Compound, Symmetry, System, Functional, Remark, Result
CH3CHCH2 adsorbed on Al/Rh-terminated RhAl(110), -, -, r2SCAN+rVV10//rev-vdW-DF2, the same calculation in rev-vdW-DF2 missed its lab check, "surface binding energy of the adsorbate, Eb (negative if bound) -1.19 eV; reaction energy of formation from gaseous CH4 and gaseous H2 1.97 eV"
amorphous InZnO_x (In/Zn = 1/3), -, "O atom (bonded to 1 In and 3 Zn; 3.61 Å from the defect) at interstitial H (charge -1; as a hydroxyl; nearest metals Zn at 2.6 Å, In at 2.7 Å, In at 2.8 Å, Zn at 2.9 Å and Zn at 2.9 Å)", r²SCAN, "not checked against measurements; a learned potential made the glass; it may ionize in a larger cell; metals trap two of the electrons, and in HSE06 such forms are almost never as stable as charge +1; without the cell's charged background, about 0.2 eV higher per unit of positive charge; with the core hole its sign may differ", "ΔEB(O 1s, initial state) with respect to the pristine-film O average -0.63 eV; ΔEB(O 1s, initial state) with respect to the same site in the defect-free cell -0.10 eV"
ZrHfO4, "P21, #4", "interstitial Ta atom, ordered alloy", HSE06, this charge state isn't settled, "nearest-neighbour Ta–O distance, charge state +5 1.90 angstrom; nearest-neighbour Ta–O distance, charge state +4 1.92 angstrom; nearest-neighbour Ta–O distance, charge state +1 2.08 angstrom"
the reaction HCOOH* → COOH* + H* on Ru(0001) precovered with 1.3 PhEt per nm², -, "1.59 nm² cell, PhEt: ethylbenzene", harmonic transition-state theory on rev-vdW-DF2, this method missed its lab check on clean surfaces' barriers, "log10 of the rate constant of the forward reaction in s⁻¹ at 200 °C 10.8; log10 of the rate constant of the forward reaction in s⁻¹ at 300 °C 11.1; log10 of the rate constant of the forward reaction in s⁻¹ at 400 °C 11.3; log10 of the reverse rate coefficient in s⁻¹ per surface site at 300 °C, for unit coverages of the reacting species 1.4"
amorphous GaZnO_x (Ga/Zn = 1/2), -, "Zn atom (bonded to 4 O; 2.79 Å from the defect) at interstitial H (charge -1; as H on metal; nearest metals Zn at 1.6 Å, Zn at 1.6 Å, Zn at 2.6 Å, Zn at 2.8 Å and Zn at 3.5 Å)", r²SCAN, "not checked against measurements; a learned potential made the glass; usually not the lowest form at this charge; includes a lasting rearrangement of the glass; without the cell's charged background, about 0.2 eV higher per unit of positive charge; with the core hole its sign may differ", "ΔEB(Zn 1s, initial state) with respect to the pristine-film Zn average -0.07 eV; ΔEB(Zn 1s, initial state) with respect to the same site in the defect-free cell -0.04 eV"
α-BeO, -, "interstitial H atom, charge +1, atom: Be with 4 O at 1.59 to 1.72 Å and 3 Be at 2.16 Å, 1.8 Å from the defect", HSE06 ΔSCF on r2SCAN geometries, "such values missed their lab check, which had only other elements", Be 1s XPS chemical shift relative to the defect-free host 1.12 eV
GaN, -, "Ga on the N site, net spin moment: 1 μB for charge +3, 2 μB for charge +2, metastable defect configuration for charge +2", DD-r2SCAN, "one charge is never the lowest (negative U); one vibration describes it poorly; other motions may carry the capture; such barriers missed their lab check, and real ones can be far lower", Marcus barrier height for hole trapping at the defect with charge +2 0.00 eV
(110) surface of NiF2, -, "reaction Ni* + 2 F* + Hacac(g) → Ni vacancy + NiF(acac)(g) + HF(g) at a top Ni atom (originally bonded to 5 F), A = 1.20 nm² per surface cell", rev-vdW-DF2//r2SCAN+rVV10, r2SCAN+rVV10 missed its lab check on which materials etch, overall reaction energy per removed atom 3.41 eV
Ta-doped 180° (100) domain wall (Ta on the Hf site) in the polar orthorhombic Pca2_1 phase of HfO2, -, "DW type: tetragonal pattern conserved with no polar-layer offset, charge: +1, defect position in nonpolar parent cell: (0, 0, 0), DW area per defect: 51 Å²", LDA on r2SCAN+rVV10 geometries, "not checked against measurements; the fixed cell favours places midway through a step; uncorrected for its images' field, which can attract the wall", defect–domain-wall binding energy (positive = attractive) 0.052 eV
amorphous InGaZnO4 of low density (5.24 g/cm³), -, "O atom (bonded to 3 In; 3.95 Å from the defect) at interstitial H (charge +1; as a hydroxyl; nearest metals Zn at 2.5 Å, In at 2.7 Å, Ga at 3.2 Å, Ga at 3.4 Å and Zn at 3.5 Å)", LAK on r2SCAN geometries, such values missed their lab check; a learned potential made the glass, ¹⁷O QCC (C_Q) 4.30 MHz
CoSi2, "Fm-3m, #225", off-center O on Si's site, r²SCAN, -, relaxation volume V_rel calculated with a supercell of 192 lattice sites 3.2 Å³; shortest defect–Si distance 1.65 angstrom; displacement of the O defect atom from its site center 1.12 angstrom; net atomic charge of the O defect atom from Bader analysis -1.43 e
amorphous InGaO_x (In/Ga = 1/2), -, "Ga atom (bonded to 4 O; 3.57 Å from the defect) at an O vacancy holding one H (charge -1; as H on metal; the missing O was bonded to 1 In and 3 Ga; nearest metals In at 2.0 Å, Ga at 2.1 Å, Ga at 2.2 Å, Ga at 2.4 Å and Ga at 3.2 Å)", r²SCAN, "such values missed their lab check; a learned potential made the glass; metals trap two of the electrons, and in HSE06 such forms are almost never as stable as charge +1", C_Q(⁷¹Ga) 16.9 MHz; quadrupole asymmetry parameter η 0.71